Calculations on Bi1 Ge1 Te3 (R-3) (temperature: 900, bands: hse06) with Boltzmann transport with scattering in proportion to the density of states (r2SCAN's bands fitted to HSE06's, with spin-orbit coupling) yield a Seebeck coefficient without doping at 900 K, with scattering in proportion to the density of states of -212 μV/K.
With scattering in proportion to the density of states in r2SCAN+U with spin-orbit coupling, we obtain for Ni2 O7 Tl2 (Fd-3m) (temperature: 900) a Seebeck coefficient without doping at 900 K, with scattering in proportion to the density of states of 105 μV/K.